Computed values

HfSn2O4 [P42/mbc]; r2SCAN+rVV10; ΔHf -2.40 eV per atom
NiAl2O4 [Imma], temperature: 300; Boltzmann equation in PET-OMat, on a structure that the potential relaxed and DFT didn't; average phonon thermal conductivity at 300 K from Boltzmann transport with an ML potential 32.41 W/m·K; lattice contribution to the thermal conductivity at 300 K, maximum over all directions (Boltzmann transport, machine-learnt potential) 32.97 W/m·K; lattice thermal conductivity along the least conductive direction at 300 K (BTE, machine-learned potential) 31.66 W/m·K; max/min LTC anisotropy at 300 K (MLIP-BTE) 1.04; mean phonon thermal conductivity κph at 300 K for isotopically pure material (Boltzmann transport, machine-learned force field) 33.19 W/m·K; MLIP-predicted mean relative line width of the phonon modes at 300 K from the Peierls-Boltzmann equation 0.72 %
orthorhombic CaMnO₃ [Pnma]; r2SCANh; maximum local magnetic moment 2.49 μB; saturation magnetization 0.00 T; min(E_non-FM) − EFM -35 meV per magnetic atom; vs measured: ordered moment = 2.7 μB (perovskite, for Mn, 97% of Mn as Mn4+)
rhombohedral ScHfIrPtSb₂ [R3m]; r2SCAN meta-GGA; ΔHf -1.16 eV per atom
Na2BeF4 [Ama2]; r2SCAN meta-GGA; decomposition energy ΔEd (compound minus competing phases) 8 meV/atom
ScIr3B [P63/mmc]; r2SCAN meta-GGA; ΔHf -0.51 eV per atom
rhombohedral Ti₆Be₂BC₆ [R3̄m]; r2SCAN meta-GGA; electrical resistivity at 300 K 18.8 uOhm cm
cubic Mg₂NiGa (331) surface [F4̄3m], without spin polarization; r2SCAN meta-GGA (remark: perhaps lowered by a distortion); surface energy σ 0.76 J m-2
orthorhombic ThHfV₂O₉ [Cmc2₁]; r2SCAN+U; volume 16.2 A^3/atom
tetragonal Li₄Ti₄Ni₅Ge₅ [I4̄]; r2SCAN meta-GGA; density 6.08 g/cm3; decomposition energy ΔEd (compound minus competing phases) 6 meV/atom; E_coh per atom 4.36 eV per atom
rhombohedral La₅Bi₃Al₈O₂₄ [R3]; r2SCAN meta-GGA; volume 10.9 A^3/atom
rhombohedral SrScS₂ [R3̄m]; r2SCAN meta-GGA; volume 21.8 A^3/atom
orthorhombic OF₂ [Imm2]; r2SCAN+rVV10; ΔHf -0.02 eV per atom
chalcopyrite LiInTe2 [I-42d]; r2SCAN+rVV10; total (electronic + ionic) dielectric constant 9.1; vs measured: static permittivity = 7.9 (tetragonal)
Na6ZnO4 [P63mc], (11-20) surface; r2SCAN meta-GGA; surface energy σ 0.61 J m-2
In2AlO2 [P-3m1]; r2SCAN meta-GGA; density 6.38 g/cm3; decomposition energy ΔEd (compound minus competing phases) 125 meV/atom; E_coh per atom 4.65 eV per atom; electronic density of states at the Fermi level N(EF) 0.17 per eV per atom
Zn3AlSbTe3 [Pmn21]; r2SCAN meta-GGA; volume 28.8 A^3/atom
paramelaconite (Cu₄O₃); r2SCAN+U; net magnetization 0.00 Bohr magnetons per atom
orthorhombic Cu₆Al₂Si (011) surface [Immm]; r2SCAN meta-GGA; surface energy σ 1.29 J m-2
trigonal Sn₉W₄Se₄S₁₉ [P3]; HSE06+D3; ΔHf -0.55 eV per atom
trigonal GaSiCN [P3m1]; HSE06 hybrid DFT; ΔHf -0.45 eV per atom
hexagonal YGa₂ [P6/mmm], spin-orbit: if heavy; r2SCAN meta-GGA; phonon-limited resistivity along the most conductive direction at 300 K 23.11 uOhm cm; ρ_max/ρ_min over crystal directions 2.00; electrical resistivity due to phonon scattering at 77 K in the Ziman approximation, using r2SCAN with any correction for spin-orbit interaction 5.55 uOhm cm; r2SCAN phonon-limited temperature coefficient of resistivity α at 300 K with any correction for spin-orbit coupling 0.348 % per K; r2SCAN Drude scattering time τ of electrons at 300 K, including any SOC correction 7.7 fs; plasma frequency ωp (r²SCAN, with any spin-orbit correction) 4.78 eV
cubic LaCu₃Ga₄O₁₂ [Im3̄], temperature: 300; HSE06 hybrid DFT; relative weight of the four-phonon channel in the scattering of phonons that carry heat, from HSE06-based Boltzmann transport at 300 K 2.8 %
rhombohedral Ta₂CuC [R3̄m]; r2SCAN meta-GGA; bulk elastic modulus 208 GPa
tetragonal Pd₂CuSn (112) surface [P4/mmm]; r2SCAN meta-GGA; work function 4.53 eV
monoclinic Sr₃SnI₂ [C2/c]; r2SCAN+rVV10; r2SCAN phonon thermal conductivity in the a direction at 300 K from Boltzmann transport theory 0.78 W/m·K; κ_lat,b (300 K, BTE, r2SCAN) 0.95 W/m·K; κph ∥ c (300 K, BTE, r2SCAN) 0.94 W/m·K; r2SCAN BTE mean free path Λ50 at 50% thermal conductivity accumulation at 300 K 13.8 nm; isotopically pure average lattice thermal conductivity at 300 K (r2SCAN, BTE) 0.93 W/m·K; Γ_4ph/Γ_total of heat-carrying phonons at 300 K (r2SCAN, BTE) 21.6 %
KZn4ScO6 [R-3m]; r2SCAN meta-GGA; net magnetization 0.00 Bohr magnetons per atom
tetragonal Cs₂PbGe (001) surface [I4₁/a]; r2SCAN meta-GGA; surface energy σ 0.25 J m-2
orthorhombic V₂C [Pbcn], spin-orbit: if heavy; r2SCAN meta-GGA; r2SCAN resistivity of a square wire of width 8 nm at 300 K, including any spin-orbit correction 60.6 uOhm cm
SiPN3 [Pna21]; fully quasi-harmonic phonons in HSE06 (with r2SCAN's k-mesh correction); HSE06 fully quasi-harmonic mean linear CTE at 300 K 0.9 ×10⁻⁶ K⁻¹
cubic Y₃MgC [Pm3̄m]; r2SCAN meta-GGA; maximum local magnetic moment 0.22 μB; saturation magnetization 0.10 T; magnitude of the spin polarisation of the Fermi-level density of states 55 %
tetragonal MnCuSi₂P₄ [I4̄]; r2SCAN meta-GGA; ΔHf -0.28 eV per atom